First-principles data

Calculations on adamantane (C<sub>10</sub>H<sub>16</sub>) in P-42<sub>1</sub>c, tetragonal with r²SCAN+rVV10 yield a mean Bader basin volume (C) of 7.7 Å³ and a mean Bader basin volume (H) of 6.6 Å³. Calculations on Al<sub>2</sub>InRhSc<sub>3</sub>Ge<sub>2</sub> in Amm2, orthorhombic with r2SCAN yield a mean Bader basin volume (Sc) of 11.8 Å³, a mean Bader basin volume (Rh) of 29.9 Å³, a mean Bader basin volume (In) of 21.4 Å³, a mean Bader basin volume (Al) of 9.4 Å³ and a mean Bader basin volume (Ge) of 28.7 Å³. With r2SCAN, we obtain for NiPd5 in P-62m a mean Bader basin volume (Ni) of 11.3 Å³ and a mean Bader basin volume (Pd) of 15.1 Å³. With r2SCAN, we obtain for GaCo<sub>2</sub>Y<sub>2</sub> in Cmmm, orthorhombic a mean Bader basin volume (Y) of 16.1 Å³, a mean Bader basin volume (Co) of 18.8 Å³ and a mean Bader basin volume (Ga) of 27.9 Å³. Calculations on Cd<sub>2</sub>Ra<sub>2</sub>P<sub>3</sub> in C2/m, monoclinic with r²SCAN+rVV10 yield a mean Bader basin volume (Ra) of 30.8 Å³, a mean Bader basin volume (Cd) of 21.6 Å³ and a mean Bader basin volume (P) of 30.9 Å³. Calculations on BaPtGe in Pnma with r2SCAN yield a mean Bader basin volume (Ba) of 28.3 Å³, a mean Bader basin volume (Pt) of 27.1 Å³ and a mean Bader basin volume (Ge) of 26.8 Å³. With r2SCAN, we obtain for Al<sub>4</sub>CuLaGe<sub>2</sub> in R-3m, rhombohedral a mean Bader basin volume (La) of 23.2 Å³, a mean Bader basin volume (Cu) of 29.6 Å³, a mean Bader basin volume (Al) of 9.5 Å³ and a mean Bader basin volume (Ge) of 33.7 Å³. With r2SCAN, we obtain for IrSbSe in Pca21 a mean Bader basin volume (Ir) of 20.0 Å³, a mean Bader basin volume (Sb) of 19.9 Å³ and a mean Bader basin volume (Se) of 20.6 Å³. With r2SCAN, we obtain for CrB-type YGe a mean Bader basin volume (Y) of 17.0 Å³ and a mean Bader basin volume (Ge) of 28.5 Å³. Calculations on MnCdTeO<sub>6</sub> in P-31c, trigonal with r²SCAN+U yield a mean Bader basin volume (Cd) of 14.4 Å³, a mean Bader basin volume (Mn) of 6.7 Å³, a mean Bader basin volume (Te) of 8.5 Å³ and a mean Bader basin volume (O) of 12.9 Å³. Calculations on Sc2Pt2In in Immm with r2SCAN yield a mean Bader basin volume (Sc) of 11.3 Å³, a mean Bader basin volume (Pt) of 26.6 Å³ and a mean Bader basin volume (In) of 20.9 Å³. With r2SCAN, we obtain for PuSc<sub>3</sub>Li<sub>4</sub>Se<sub>8</sub> in R-3m, rhombohedral a mean Bader basin volume (Li) of 4.0 Å³, a mean Bader basin volume (Sc) of 10.9 Å³, a mean Bader basin volume (Pu) of 20.3 Å³ and a mean Bader basin volume (Se) of 34.6 Å³. Calculations on IrBaSb in P2<sub>1</sub>3, cubic with r²SCAN+rVV10 yield a mean Bader basin volume (Ba) of 28.2 Å³, a mean Bader basin volume (Ir) of 29.9 Å³ and a mean Bader basin volume (Sb) of 28.5 Å³. Calculations on InAuPt<sub>14</sub> in Amm2, orthorhombic with r2SCAN yield a mean Bader basin volume (Pt) of 15.9 Å³, a mean Bader basin volume (Au) of 16.0 Å³ and a mean Bader basin volume (In) of 12.5 Å³. Calculations on Cu<sub>3</sub>IrY<sub>2</sub>Ge<sub>4</sub> in P-4m2, tetragonal with r2SCAN yield a mean Bader basin volume (Y) of 15.6 Å³, a mean Bader basin volume (Ir) of 22.4 Å³, a mean Bader basin volume (Cu) of 14.5 Å³ and a mean Bader basin volume (Ge) of 18.2 Å³. Calculations on NaH<sub>3</sub>Se<sub>2</sub>O<sub>6</sub> in P2<sub>1</sub>/c, monoclinic with r2SCAN yield a mean Bader basin volume (Na) of 8.6 Å³, a mean Bader basin volume (H) of 1.3 Å³, a mean Bader basin volume (Se) of 15.6 Å³ and a mean Bader basin volume (O) of 16.6 Å³.